vdW-DF-C09 gives MoCo3 (P63/mmc) (on the lattice of MoRh3) a magnetic moment of 0.31 μB/atom.
DFT-r2SCAN gives Ag₂In₄Ni₂Bi₃Sb (C2) a density of 9.505 g/cm^3, an average distance from each atom to its closest neighbor of 2.812 Å, a unit-cell parameter a of 9.678 Å, a lattice parameter b of 9.854 Å, a length of lattice vector c of 5.646 Å and a lattice angle β of the conventional cell of 90.16 degrees.
DSH predicts that HfPb₂GeO₈ (Cmm2) has a theoretical E_gap of 2.58 eV.
DFT-r2SCAN gives WV₃N₄ (P3m1) (remark: doubtful) a phonon resistivity ρph perpendicular to c at T = 300 K of 104.1 micro-ohm cm and an electronic MFP λe (T = 300 K) of 1.553 nm.
DD-r2SCANH gives Zn5STe4 (R3m) (+3.38% shear strain between [11-20] and [0001]) a theoretical minimum direct band gap of 1.658 eV.
DFT-HSE06 predicts that TaNbMo₆ (P4/mmm) has a formation energy of -0.11 eV/atom.
DFT-PBEsol gives Rb₂NbF₄ (I4/mmm) an average volume per atom of 18.1 Å³ per atom.
r2SCAN+rVV10 gives Al4Pb (I4/m) (remark: doubtful: it includes the strain energy of another functional's geometry) a formation energy of 0.29 eV/atom.
DFT-r2SCAN gives Sn₄Ge₂SeTe₅ (P3m1) a formation energy of -0.20 eV/atom.
r2SCAN+rVV10 predicts that W₆RhNi (Pm3̄) has an average volume per atom of 14.9 Å³ per atom.
PET-OMat-S (machine-learned potential) gives CaCdZn₅Se₇ (R3m) (remark: without LO-TO splitting) a highest phonon wavenumber at q = 0 (without LO–TO splitting) of 271 cm-1.
LDA (VWN) gives Co₂TiAl (P4/mmm) a theoretical E_gap of 0.00 eV.
HISS gives YCuMnGe2 (I-4m2) (remark: without LO-TO splitting) a highest phonon wavenumber at q = 0 (without LO–TO splitting) of 265 cm-1.
PET-OMat-S+D3(BJ) (machine-learned potential) predicts that silver aluminum sulfide (P3m1) has a formation energy of -0.80 eV/atom.
DFT-HSE06 gives ZrIrCoAl (F-43m) an average volume per atom of 15.2 Å³ per atom.
DFT (LDA) predicts that MgCd₃S₂Se₂ (Fmm2) has a reciprocal of the direction-averaged inverse hole effective mass of 0.279 m0.